Al-substituting Si at the [001] symmetric tilt Σ5 (310) grain boundary in CsCl-type NiAl (solute replacing Al at 1.3 Å from the GB plane, coverage of 1 atom per 0.78 nm²) was studied in r2SCAN meta-GGA (remark: not checked against measurements), where its solute segregation energy, referenced to a substitutional site in bulk NiAl (negative values favour segregation) equals -0.26 eV.